Neutral V_Cr in Hf2Cr3Mn (No. 166) (24-atom simulation cell, with respect to the elemental phases) was studied in r²SCAN+rVV10, where its formation energy equals 3.39 eV.
Neutral V_Si in ScHf5Si4 (No. 83) (40-atom simulation cell, with respect to the elemental phases) was studied in SevenNet-l3i5 (machine-learned potential), where its formation energy equals 2.73 eV.
Neutral Ge_i in Sn3Ge8C3 (No. 8) (42-atom simulation cell, with respect to the elemental phases) was studied in GGA-PBEsol, where its formation energy equals 0.81 eV.
Neutral V_U in UPd2Al3 (No. 191) (36-atom simulation cell, with respect to the elemental phases) was studied in GGA-PBEsol (remark: not the ground state), where its formation energy equals 2.76 eV.
A neutral C vacancy (site 1 of 2) in NbC (P63/mmc) (48-atom cell, Nb-rich) was studied in GGA-PBEsol, where its formation energy equals -0.69 eV.
Neutral V_N (next to 1 Hf, 2 Nb and 3 Ti) in HfTi5Nb2N8 (No. 139) (32-atom simulation cell, with respect to the elemental phases) was studied in r²SCAN+SOC, where its formation energy equals 2.50 eV.
Within AM05, neutral Rh_Al (14-fold site) in Rh3Ni3Cu2Al8 (No. 123) (32-atom simulation cell, with respect to the elemental phases) (remark: doubtful: it includes the strain energy of another functional's geometry) is found to have a formation energy of 1.36 eV.
Neutral V_Sc in ScCu5 (No. 216) (supercell of 48 atoms, under copper-rich conditions) was studied in HSE06 (remark: doubtful: it includes the strain energy of another functional's geometry), where its formation energy equals 2.25 eV.